Computed values

Calculations on Ag2Al (100) (C2/c, monoclinic) (10.6 Å thick layer) with DFT-r2SCAN yield a near-Fermi-level density of states (DOS, window half-width ≈ 0.2 eV) of 0.213 states/eV per atom.
Calculations on AgZr4 (110) (I4/m, tetragonal) (10.0 Å thick layer) with DFT (LDA) yield a near-Fermi-level density of states (DOS, window half-width ≈ 0.2 eV) of 1.465 states/eV per atom.
With DFT (LDA), we obtain for In2Mg (10-10) (P-62m, hexagonal) (19.4 Å thick layer) a near-Fermi-level density of states (DOS, window half-width ≈ 0.2 eV) of 0.506 states/eV per atom.
Calculations on Ge3RhSr (100) (I4mm, tetragonal) (4.4 Å thick layer) with MGGAC yield a near-Fermi-level density of states (DOS, window half-width ≈ 0.2 eV) of 0.570 states/eV per atom.
Calculations on a two-dimensional (2D) nanosheet of HfSeTe (P21/m, monoclinic) (number of layers: 1) with DFT (LDA) yield a near-Fermi-level density of states (DOS, window half-width ≈ 0.2 eV) of 0.165 states/eV per atom.
Calculations on CoGeV (100) (Pnma, orthorhombic) (14.9 Å thick layer) with HSE12s yield a near-Fermi-level density of states (DOS, window half-width ≈ 0.2 eV) of 0.335 states/eV per atom.
With DFT (LDA), we obtain for Co2Sb3 (10-11) (R-3c, rhombohedral) (10.5 Å thick layer) a near-Fermi-level density of states (DOS, window half-width ≈ 0.2 eV) of 0.903 states/eV per atom.
Calculations on InLaPdPt (11-20) (R3m, rhombohedral) (9.2 Å thick layer) with rev-vdW-DF2 yield a near-Fermi-level density of states (DOS, window half-width ≈ 0.2 eV) of 0.598 states/eV per atom.